hybrid DFT (HSE06) predicts that a neutral Zn-on-Cd antisite in CdZn5S5Se (space group R3) (48-atom cell) has an average nearest-neighbor outward relaxation at the defect site of -0.149 Å and a maximum host-atom displacement Δr_max of 0.153 Å.
DFT (r2SCAN) predicts that neutral Ru on the Pt site (next to 8 Pt and 4 Ru) in Ru4Pt3 intermetallic (space group I4/mmm, #139) (35-site supercell) has an average nearest-neighbor outward relaxation at the defect site of -0.035 Å and a maximum host-atom displacement Δr_max of 0.057 Å.
DFT (r2SCAN) predicts that a neutral vacant Ni site in lanthanum nickel germanide (LaNiGe) (space group P63/mmc, #194) (24-site supercell) has an average nearest-neighbor outward relaxation at the defect site of 0.120 Å and a maximum host-atom displacement Δr_max of 0.120 Å.
DFT (r2SCAN) gives neutral Ca on the Pt site (4-fold site) in calcium rhodium platinum silicide (Ca2RhPt3Si4) (space group P-4m2, #115) (40-site supercell) an average nearest-neighbor outward relaxation at the defect site of 0.230 Å and a maximum host-atom displacement Δr_max of 0.235 Å.
DFT (r2SCAN) predicts that neutral Rh on the Zr site in MgZrRhNi intermetallic (space group F-43m, #216) (32-site supercell) has an average nearest-neighbor outward relaxation at the defect site of -0.035 Å and a maximum host-atom displacement Δr_max of 0.083 Å.
DFT (r2SCAN) gives neutral Ir on the Sc site in C15 ScIr2 (24-site supercell) an average nearest-neighbor outward relaxation at the defect site of -0.063 Å and a maximum host-atom displacement Δr_max of 0.207 Å.
DFT (r2SCAN) gives a neutral Se vacancy (site 4 of 4) in Mg3Cd3S2Se4 (space group Cm) (36-atom cell) an average nearest-neighbor outward relaxation at the defect site of -0.276 Å and a maximum host-atom displacement Δr_max of 0.937 Å.
DFT (r2SCAN) predicts that a neutral Co-on-Rh antisite (site 2 of 2) in Rh2CoAl4 (space group P4/mmm) (28-atom cell) has an average nearest-neighbor outward relaxation at the defect site of -0.082 Å and a maximum host-atom displacement Δr_max of 0.085 Å.
DFT (r2SCAN) predicts that a neutral Se vacancy (site 1 of 3) in Sc5TeSe5 (space group P-1) (33-atom cell) has an average nearest-neighbor outward relaxation at the defect site of 0.253 Å and a maximum host-atom displacement Δr_max of 0.265 Å.
DFT (r2SCAN) predicts that neutral Li on the vanadium site in lithium vanadium oxide (LiVO2) (space group I41/amd, #141) (32-site supercell) (remark: doubtful: the run may have ended in a false, metastable or unconverged electronic or spin state) has an average nearest-neighbor outward relaxation at the defect site of 0.061 Å and a maximum host-atom displacement Δr_max of 0.162 Å.
DFT (r2SCAN) gives neutral Sc on the Mg site in MgScPdNi intermetallic (space group F-43m, #216) (32-site supercell) an average nearest-neighbor outward relaxation at the defect site of -0.024 Å and a maximum host-atom displacement Δr_max of 0.041 Å.
DFT (r2SCAN) predicts that a neutral vacant N site (site 4 of 7) in hafnium zirconium titanium nitride (Hf2Zr4TiN7) (space group Cm, #8) (42-site supercell) has an average nearest-neighbor outward relaxation at the defect site of 0.089 Å and a maximum host-atom displacement Δr_max of 0.141 Å.